First-principles data

MoH2Cp2 adsorbed on Mo(321); r²SCAN+rVV10//rev-vdW-DF2 (remark: the same calculation in rev-vdW-DF2 missed its lab check on binding energies); harmonic Gibbs free energy of adsorption at 10 Pa and 200 °C: -3.89 eV; harmonic Gibbs free energy of adsorption at 10 Pa and 300 °C: -3.62 eV; harmonic Gibbs free energy of adsorption at 10 Pa and 400 °C: -3.35 eV